First-principles data

formula & space group & case & method & remark & result \\
\hline
ZrNi2Ag3 & P6/mmm & constrained to the ZrNi2Zn3 lattice & r2SCAN & - & density of states within about 0.2 eV of the Fermi energy 0.524 states/eV per atom; largest atomic spin magnetic moment 0.000 μB \\
Cd2AsAt & I-42d & - & SCAN & - & average volume per atom 34.5 Å³/atom \\
InGa3Al2P6 & P3m1 & - & GFN1-xTB (tight binding) & - & Hill-averaged shear modulus GH 34.72 GPa; Hill Young's modulus EH 89.52 GPa; C11 118.8 GPa; C12 51.03 GPa; C13 37.19 GPa; C33 148.6 GPa \\
Sr2HFCl2 & P-4m2 & - & HSE12 & doubtful & hole effective mass mh* harmonically averaged over directions 1.722 m_e \\
TiRu7 & Fmm2 & - & GFN1-xTB (tight binding) & - & average volume per atom 14.2 Å³/atom \\
Ti2ZnN MAX phase & - & +2% (0001) biaxial strain & LDA & - & density of states within about 0.2 eV of the Fermi energy 0.466 states/eV per atom; E(ε) − E(0) 10.33 meV per atom; mean in-plane stress σ∥ (positive = tensile) 6.937 GPa \\
Ta3Mn2 & R-3m & - & HSE06 & - & C33 364.2 GPa; C44 133.0 GPa; polycrystalline Poisson's ratio ν (Hill average) 0.281; aggregate compressional wave velocity VP 5.160 km/s; speed of sound (shear waves, polycrystal) 2.848 km/s; Debye temperature derived from elastic moduli 382.1 K \\
MgMnSi & P4/nmm & - & r2SCAN & - & density of states within about 0.4 eV of the Fermi energy 0.499 states/eV per atom; spin polarisation of the electronic states near the Fermi level -20.20 %; largest atomic spin magnetic moment 2.551 μB \\
Zr3S4Te2 & P-3m1 & - & rVV10 & - & density 4.700 g/cm^3; average nearest-neighbor distance 2.665 Å; unit-cell edge length a 3.797 Å; lattice parameter c 18.59 Å; average Zr-site bond length (first coordination sphere) 2.589 Å \\
BaOsAsO6 & P312 & - & LDA (VWN) & not the ground state & net magnetization 0.17 μ_B/atom \\
SnGe3 & R3m & +0.5% biaxial strain in the (0001) plane & PET-OMAD-S (machine-learned potential) & - & average volume per atom 25.9 Å³/atom \\
Mn2B2Si & Cmmm & -2.4% (001) biaxial strain & r2SCAN & - & density of states within about 0.2 eV of the Fermi energy 0.403 states/eV per atom; E(ε) − E(0) 21.66 meV per atom; mean in-plane stress σ∥ (positive = tensile) -17.55 GPa \\